Calculated properties

ωB97X-D3(BJ) run on gaseous NbH2, name: niobium dihydride finished: shortest central atom–ligand distance d(Nb–H) = 1.786 angstrom, center-to-ligand d_max(Nb–H) = 1.799 angstrom, H–Nb–H valence angle = 119 °